Simulation summary

Calculations on Sc2Ga2Al (Fdd2) with r2SCAN yield an energy width ΔE of the hyperbolic window of 0.00 eV and an average interband contribution to Im(ε) in the 800–2500 nm range of 41. Calculations on LaY2Mg6 (P6/mmm) with r2SCAN yield an energy width ΔE of the hyperbolic window of 0.00 eV and an average interband contribution to Im(ε) in the 800–2500 nm range of 42. With r2SCAN, we obtain for PdCu4Al5 (No. 123) an energy width ΔE of the hyperbolic window of 0.00 eV and an average interband contribution to Im(ε) in the 800–2500 nm range of 42. With r2SCAN, we obtain for CuAu5Al4 (No. 71) an energy width ΔE of the hyperbolic window of 0.00 eV and an average interband contribution to Im(ε) in the 800–2500 nm range of 34. Calculations on BaPdAuGaSn (No. 129) with r2SCAN yield an energy width ΔE of the hyperbolic window of 0.00 eV and an average interband contribution to Im(ε) in the 800–2500 nm range of 34. With r2SCAN, we obtain for HfNi15Sn4 (No. 123) an energy width ΔE of the hyperbolic window of 0.00 eV and an average interband contribution to Im(ε) in the 800–2500 nm range of 60. With r2SCAN, we obtain for RhIn2Sn (No. 63) an energy width ΔE of the hyperbolic window of 0.00 eV and an average interband contribution to Im(ε) in the 800–2500 nm range of 48. Calculations on Zn5Ga3 (Cmmm) with r2SCAN yield an energy width ΔE of the hyperbolic window of 0.00 eV and an average interband contribution to Im(ε) in the 800–2500 nm range of 33. With r2SCAN, we obtain for Mg4Ni2GaAl (No. 187) an energy width ΔE of the hyperbolic window of 0.45 eV and an average interband contribution to Im(ε) in the 800–2500 nm range of 22. Calculations on IrPdBi6 (No. 148) with r2SCAN+rVV10 yield an energy width ΔE of the hyperbolic window of 0.00 eV and an average interband contribution to Im(ε) in the 800–2500 nm range of 71. Calculations on Zr4AuAs (No. 124) with r2SCAN yield an energy width ΔE of the hyperbolic window of 0.00 eV and an average interband contribution to Im(ε) in the 800–2500 nm range of 44. Calculations on Mg3PtAu (No. 69) with r2SCAN yield an energy width ΔE of the hyperbolic window of 0.00 eV and an average interband contribution to Im(ε) in the 800–2500 nm range of 30. Calculations on Ca4PdPt3 (No. 123) with r2SCAN yield an energy width ΔE of the hyperbolic window of 0.00 eV and an average interband contribution to Im(ε) in the 800–2500 nm range of 50. Calculations on Sr2Ag2Ge (No. 15) with r2SCAN yield an energy width ΔE of the hyperbolic window of 0.00 eV and an average interband contribution to Im(ε) in the 800–2500 nm range of 33. With r2SCAN, we obtain for Tl8Bi (No. 139) an energy width ΔE of the hyperbolic window of 0.00 eV and an average interband contribution to Im(ε) in the 800–2500 nm range of 53. Calculations on La8CoNiRh2 (Cmmm) with r2SCAN yield an energy width ΔE of the hyperbolic window of 0.00 eV and an average interband contribution to Im(ε) in the 800–2500 nm range of 33. With r2SCAN, we obtain for CaPtIn5 (No. 123) an energy width ΔE of the hyperbolic window of 0.00 eV and an average interband contribution to Im(ε) in the 800–2500 nm range of 45. Calculations on AuZnSb2 (No. 8) with r2SCAN yield an energy width ΔE of the hyperbolic window of 0.00 eV and an average interband contribution to Im(ε) in the 800–2500 nm range of 41. With r2SCAN, we obtain for Ca2Au2ZnIn3 (No. 8) an energy width ΔE of the hyperbolic window of 0.00 eV and an average interband contribution to Im(ε) in the 800–2500 nm range of 32. With r2SCAN+rVV10, we obtain for CaAuBi2 (No. 139) an energy width ΔE of the hyperbolic window of 0.00 eV and an average interband contribution to Im(ε) in the 800–2500 nm range of 53. Calculations on Ca3Ag4Zn4 (No. 12) with r2SCAN yield an energy width ΔE of the hyperbolic window of 0.00 eV and an average interband contribution to Im(ε) in the 800–2500 nm range of 42. Calculations on ScZrAu (Pnma) with r2SCAN yield an energy width ΔE of the hyperbolic window of 0.00 eV and an average interband contribution to Im(ε) in the 800–2500 nm range of 37. Calculations on YNiAl (No. 57) with r2SCAN yield an energy width ΔE of the hyperbolic window of 0.00 eV and an average interband contribution to Im(ε) in the 800–2500 nm range of 40. With r2SCAN, we obtain for Ca2Ni2Si (No. 43) an energy width ΔE of the hyperbolic window of 0.00 eV and an average interband contribution to Im(ε) in the 800–2500 nm range of 37.